First-principles data

wollastonite-2M (calcium metasilicate) / r²SCAN0 / calculated E_gap: 7.8 eV
WNi2O5 [P-1] / r²SCAN+U / calculated E_gap: 1.2 eV
V3PdAu2 [Pmmn] / DFT-r2SCAN / calculated E_gap: 0.0 eV
Au6Pd4Ni [C2/m] / DFT-PBEsol / calculated E_gap: 0.0 eV
Al3O4 [C2/m] / DFT-r2SCAN / calculated E_gap: 0.0 eV
magnesium aluminate (MgAl2O4) [R-3m] / DD-r²SCANH / calculated E_gap: 6.2 eV
Li3BaSr2Bi3 [P63/mcm] / r²SCAN+rVV10 / calculated E_gap: 1.0 eV
Mg2AsBr [R-3m] / DFT-HSE06 / calculated E_gap: 1.4 eV
ZnSr2SiS5 [P2_1/c] / DFT-r2SCAN / calculated E_gap: 3.2 eV
GeSb2O7 [C222_1] / r²SCAN+rVV10 / calculated E_gap: 1.3 eV
MgTe [I-43m] / DFT-HSE06 / calculated E_gap: 3.4 eV [experiment: MgTe (phase not stated): band gap = 3.6 eV]
Ge5Se4S [Pnma] / r²SCAN+rVV10 / calculated E_gap: 1.1 eV
Ni3CaSe4 [Pmma] / DFT-r2SCAN / calculated E_gap: 0.2 eV
AuYF6 [P4/mmm] / DFT-r2SCAN / calculated E_gap: 3.0 eV
YIn3O3 [Cmc21] / DFT-r2SCAN / calculated E_gap: 0.0 eV
Tc2SrK2O5F2 [P4/nmm] / DFT-HSE06 / calculated E_gap: 2.1 eV
Re3Se4Cl [P-1] / DD-r²SCANH with spin-orbit coupling / calculated E_gap: 1.7 eV [experiment: optical gap = 1.48 eV (indirect, exfoliated multilayer flakes)]
Mg3B6C8 [P6_3] / DFT-HSE06 / calculated E_gap: 1.8 eV
SnIrMnU [F-43m] / DFT-r2SCAN / calculated E_gap: 0.0 eV
beryllium oxide (BeO) [P6_222] / DD-r²SCANH / calculated E_gap: 10.4 eV [experiment: BeO (wurtzite, P63mc): band gap = 10.5 eV (approximate value)]
Co3AsP [P2_1/m] / r²SCAN+rVV10 / calculated E_gap: 0.0 eV
Y2Cu3As4 [R-3m] / r²SCAN+rVV10 / calculated E_gap: 0.0 eV
CrXeF6 [P2_1/c] / r²SCAN+U+rVV10 / calculated E_gap: 1.6 eV
Ni2NbSi [Pmn21] / DFT-r2SCAN / calculated E_gap: 0.0 eV